r²SCAN+rVV10 predicts that zinc blende Al₀.₈₃Sc₀.₁₇N doped with 12.5% La on the cation sites (σ = 0, single SQS configuration, Al₃₄Sc₈La₆N₄₈) has an effective coordination number of Al of 3.9, a mean bond length of Al of 1.918 Å, an effective coordination number of Sc of 4.0, a mean bond length of Sc of 2.080 Å, an effective coordination number of La of 4.0 and a mean bond length of La of 2.335 Å.
r²SCAN+rVV10 predicts that MoCl5 adsorbed on a full inhibitor layer of 2,2,6,6-tetramethyl-3,5-heptanedione (enol) (bound by Hthd → C11H19O2* + ½ H2; 1.3 per nm²), less one molecule per cell, on bare Mo(110) surface (supercell area of 1.54 nm²) has a shortest distance from the molecule's Mo to the surface's Mo of 2.66 Å, a height of the precursor's Mo above the undisturbed layer's top heavy atom of -2.2 Å and a net Bader charge of the adsorbed molecule of -1.97 e.
r2SCAN meta-GGA gives an O atom (bonded to 2 In and 1 Ga; 3.66 Å from the defect) at interstitial H (charge -1; as H on metal; nearest metals In at 1.9 Å, In at 2.0 Å, Ga at 3.2 Å, Ga at 3.3 Å and In at 3.3 Å) in non-crystalline In–Ga–Zn oxide with [In]:[Ga]:[Zn] = 2:1:1 (remark: not checked against measurements; a learned potential made the glass; usually not the lowest form at this charge; without the cell's charged background, about 0.2 eV higher per unit of positive charge; with the core hole its sign may differ) an initial-state O 1s binding-energy shift (relative to its element's mean in the defect-free film) of -0.35 eV and an initial-state O 1s binding-energy shift (relative to the same atom without the defect) of -0.03 eV.
LAK on r²SCAN geometries predicts that an O atom (neighbours Ga at 1.85 Å (which has 4 O), Zn at 2.05 Å (5 O), Zn at 2.12 Å (5 O), In at 2.19 Å (5 O); 3.77 Å from the defect) at interstitial H (charge -1; as H on metal; nearest metals Zn at 1.6 Å, In at 1.9 Å, Zn at 2.6 Å, Ga at 3.0 Å and In at 3.3 Å) in amorphous InGaZnO4 (remark: such values missed their lab check; a learned potential made the glass; usually not the lowest form at this charge) has a quadrupole coupling C_Q of ¹⁷O of -1.43 MHz and a field-gradient asymmetry η of 0.87.
transition-state theory on HSE06-D3(BJ)//r²SCAN+rVV10 gives methoxo(methyl)bis(methylcyclopentadienyl)hafnium adsorbed on a full inhibitor layer of (dimethylamino)trimethylsilane (bound by SiMe3(NMe2) + H* → SiC3H9* + C2H7N; 2.8 per nm²) on amorphous SiO₂ surface bearing 4.1 OH groups per nm² (A = 1.45 nm², P = 10 Pa) (remark: not checked against measurements; one patch of a glass that a learned potential made; the slab has a lower form; with estimated vibrations) a log10 of the equilibrium fractional coverage by the intact molecule, ignoring reactions (250 °C) of -8.2.
transition-state theory on r²SCAN on r²SCAN+rVV10 geometries gives one Xe atom in organosilicate glass (SiCOH) with CH2 as a quarter of its bridges (modelled as Si32C16O48H32) (remark: not checked against measurements; the glass is a bond-switching model; uncertain by an order of magnitude or more; a real film may be far more permeable) a log10 of the permeability in mol/(m s Pa) (dilute gas, 200 °C, median over 5 cells) of -33.6 and a log10 of the permeability in mol/(m s Pa) (dilute gas, 400 °C, median over 5 cells) of -27.8.
B3LYP-D4/C-PCM predicts that the fourth transition state in the aqueous oxidation of the Si-Si bond of Si(SiH3)F2-SiH3 (a cluster model of silicon) by HO2⁻ (3 further explicit waters, etchant at 1 mol/L, multistep oxidation; at this point: Si-O forms, Si-Si breaks, O-O breaks and H transfer) has a Si-Si distance (bond to the leaving group) of 2.484 Å and a magnitude of the imaginary frequency of 383 cm-1.
B2GP-PLYP-D3(BJ)//ωB97X-D3(BJ) predicts that the gas-phase dissociative ionization e⁻ + Mo(cod)(CO)3 → Mo(CO)3⁺ + cod + 2 e⁻ (cod: 1,5-cyclooctadiene) (remark: not checked against measurements) has a thermochemical threshold energy at 0 K of 10.82 eV.
r2SCAN meta-GGA gives an extra Ru atom in hydrogenated amorphous silicon carbide (SiC:H) with 42% H (charge state q = 0, arithmetic mean over cells) (remark: the glass is a bond-switching model) a net spin moment (at the transition state of migration) of 0 μB, a distance from Ru to its nearest atom (at the transition state of migration) of 1.78 Å and a strain energy of the glass (at the transition state of migration) of 4.90 eV.
HSE06 hybrid DFT predicts that a Gaᵢ center in Si (most stable geometry for each charge state) has a relaxation volume (charge +1, Fermi level at the valence band top) of 14.9 Å³, a relaxation volume (charge +1, Fermi level at the conduction band bottom) of 12.1 Å³, a slope of the formation energy with tensile biaxial strain in the (001) plane (charge +1, Fermi level at the valence band top) of -115 meV/% and a slope of the formation energy with tensile strain under uniaxial stress along [110] (charge +1, Fermi level at the valence band top) of -54 meV/%.
optB88-vdW//r²SCAN+rVV10 gives the reaction RuO4 → RuO4* (between the inhibitors) at a full inhibitor layer of butylphosphonic acid (bound by BuPO3H2 → PC4H10O3* + ½ H2; 5.4 per nm²), less one molecule per cell, on bare Cu(111) surface (supercell area of 1.48 nm²) (remark: not checked against measurements; the inhibitors move aside, over an unknown barrier; the reference layer relaxed to a lower form; the top may be a constrained point on the way into the layer) a transition-state energy (relative to the separated reactants) of -0.04 eV.
r²SCAN-D4//PBE0-D3(BJ) gives the gas-phase reaction LaCl2(SMe) → LaCl2 + SMe (remark: not checked against measurements) a bond dissociation enthalpy at 298 K of 357.6 kJ/mol.